With PET-OMat-S (machine-learned potential), we obtain for ZrPdAuIn (P4mm) a lowest optical-branch frequency at the BZ center (negative for an imaginary mode) of 60.92 cm-1. With DFT (PBEsol), we obtain for Li$_{4}$NiF$_{7}$ (F-43m) a net magnetic moment μ of 0.08 μB per atom.